Computed values

formula & symmetry & system & functional & remark & result \\
\hline
tetragonal NiIn$_{2}$Te$_{4}$ & I-4 & neutral Ni on the In site (site 1 of 2), 35-atom cell & AM05 & - & density of states within about 0.4 eV of the Fermi level 0.754 states/eV per atom \\
orthorhombic TiAl$_{3}$Co$_{2}$Cu$_{4}$ & Amm2 & - & TM & - & magnetic moment 0.11 μB per atom \\
monoclinic Ca$_{3}$SnPb$_{2}$Hg$_{3}$O$_{6}$Cl$_{6}$ & Cm & - & PBEsol & - & formation energy -1.58 eV per atom \\
orthorhombic RbVO$_{3}$ & Pbcm & (0 1 0) slab, 5.7 Å film & mBEEF & - & ionization energy 6.62 eV \\
Mn3FeB2C2 & Pm & - & r2SCAN & doubtful: two programs disagree under PBEsol & energy of mixing from Mn3FeB4 and Mn3FeC4 in the Pm structure 47.60 meV/atom \\
tetragonal Cd$_{2}$SnPbP$_{4}$ & I-4 & - & PET-MAD-S 1.6 (machine-learned potential) & - & volume 26.2 Å³ per atom \\
tetragonal Zr$_{2}$Pt$_{3}$PdSi$_{4}$ & P-4m2 & - & PBEsol+DMFT & - & largest lasting moment of a d shell in the paramagnet 0.033 μB; largest instantaneous moment of a d shell 0.781 μB \\
Ti5CuNi2 & I4/mmm & - & MACE-MPA-0 (machine-learned potential) & - & bulk modulus 129 GPa \\